DFT results

According to HSE06, AlF6Fe (space group R-3) (temperature: 300) has a share of the heat-carrying phonons' scattering that is by four-phonon collisions at 300 K by the Boltzmann equation in HSE06 of 13.0 % and a free path beyond which half of the heat is carried at 300 K by the Boltzmann equation in HSE06 of 6.5 nm. According to HSE06, CaCo4Hf4PtSb6Ti (space group P3m1) (temperature: 300) has a share of the heat-carrying phonons' scattering that is by four-phonon collisions at 300 K by the Boltzmann equation in HSE06 of 2.7 % and a free path beyond which half of the heat is carried at 300 K by the Boltzmann equation in HSE06 of 54.8 nm. At the HSE06 level, B12CaN8O8Sr (space group C2) (temperature: 300) shows a share of the heat-carrying phonons' scattering that is by four-phonon collisions at 300 K by the Boltzmann equation in HSE06 of 15.1 % and a free path beyond which half of the heat is carried at 300 K by the Boltzmann equation in HSE06 of 10.5 nm. At the HSE06 level, CuO3Se (space group Pnma) (temperature: 300) shows a share of the heat-carrying phonons' scattering that is by four-phonon collisions at 300 K by the Boltzmann equation in HSE06 of 33.2 % and a free path beyond which half of the heat is carried at 300 K by the Boltzmann equation in HSE06 of 24.4 nm. According to HSE06, Au2CuO4 (space group I4_1/a) (temperature: 300) has a share of the heat-carrying phonons' scattering that is by four-phonon collisions at 300 K by the Boltzmann equation in HSE06 of 8.2 % and a free path beyond which half of the heat is carried at 300 K by the Boltzmann equation in HSE06 of 97.4 nm. According to HSE06, NiGeO3 (space group C2/c) (temperature: 300) has a share of the heat-carrying phonons' scattering that is by four-phonon collisions at 300 K by the Boltzmann equation in HSE06 of 4.0 % and a free path beyond which half of the heat is carried at 300 K by the Boltzmann equation in HSE06 of 74.2 nm. At the HSE06 level, breathing pyrochlore Cr4CuInS8 (temperature: 300) shows a share of the heat-carrying phonons' scattering that is by four-phonon collisions at 300 K by the Boltzmann equation in HSE06 of 6.1 % and a free path beyond which half of the heat is carried at 300 K by the Boltzmann equation in HSE06 of 172.3 nm. According to HSE06, Ca2CuO6Te (space group P-1) (temperature: 300) has a share of the heat-carrying phonons' scattering that is by four-phonon collisions at 300 K by the Boltzmann equation in HSE06 of 18.6 % and a free path beyond which half of the heat is carried at 300 K by the Boltzmann equation in HSE06 of 22.9 nm. At the HSE06 level, O6Pt2V (space group P2/m) (temperature: 300) shows a share of the heat-carrying phonons' scattering that is by four-phonon collisions at 300 K by the Boltzmann equation in HSE06 of 3.7 % and a free path beyond which half of the heat is carried at 300 K by the Boltzmann equation in HSE06 of 99.4 nm. At the HSE06 level, CrO8RbV3 (space group Cm) (temperature: 300) shows a share of the heat-carrying phonons' scattering that is by four-phonon collisions at 300 K by the Boltzmann equation in HSE06 of 10.2 % and a free path beyond which half of the heat is carried at 300 K by the Boltzmann equation in HSE06 of 36.1 nm. At the HSE06 level, Be2C3W2 (space group P6_3/mmc) (temperature: 300) shows a share of the heat-carrying phonons' scattering that is by four-phonon collisions at 300 K by the Boltzmann equation in HSE06 of 1.1 % and a free path beyond which half of the heat is carried at 300 K by the Boltzmann equation in HSE06 of 300.6 nm. According to HSE06, ClCrGaO4V (space group C2/m) (temperature: 300) has a share of the heat-carrying phonons' scattering that is by four-phonon collisions at 300 K by the Boltzmann equation in HSE06 of 5.0 % and a free path beyond which half of the heat is carried at 300 K by the Boltzmann equation in HSE06 of 48.0 nm. According to HSE06, ZnMn2WN4 (space group I-42m) (temperature: 300) has a share of the heat-carrying phonons' scattering that is by four-phonon collisions at 300 K by the Boltzmann equation in HSE06 of 7.7 % and a free path beyond which half of the heat is carried at 300 K by the Boltzmann equation in HSE06 of 122.9 nm. At the HSE06+D3 level, Mo2AsTe4 (space group P-3m1) (temperature: 300) shows a share of the heat-carrying phonons' scattering that is by four-phonon collisions at 300 K by the Boltzmann equation in HSE06 of 6.4 % and a free path beyond which half of the heat is carried at 300 K by the Boltzmann equation in HSE06 of 78.4 nm. At the HSE06 level, normal spinel CoGa2O4 (temperature: 300) shows a share of the heat-carrying phonons' scattering that is by four-phonon collisions at 300 K by the Boltzmann equation in HSE06 of 4.4 % and a free path beyond which half of the heat is carried at 300 K by the Boltzmann equation in HSE06 of 185.7 nm. According to HSE06, N6Re2WZr (space group Cmcm) (temperature: 300) has a share of the heat-carrying phonons' scattering that is by four-phonon collisions at 300 K by the Boltzmann equation in HSE06 of 4.4 % and a free path beyond which half of the heat is carried at 300 K by the Boltzmann equation in HSE06 of 90.9 nm. At the HSE06 level, Al6Ni7O18Sr (space group P-1) (temperature: 300) shows a share of the heat-carrying phonons' scattering that is by four-phonon collisions at 300 K by the Boltzmann equation in HSE06 of 7.9 % and a free path beyond which half of the heat is carried at 300 K by the Boltzmann equation in HSE06 of 11.2 nm. According to HSE06, CrF2 (space group Pbca) (temperature: 300) has a share of the heat-carrying phonons' scattering that is by four-phonon collisions at 300 K by the Boltzmann equation in HSE06 of 18.1 % and a free path beyond which half of the heat is carried at 300 K by the Boltzmann equation in HSE06 of 6.7 nm.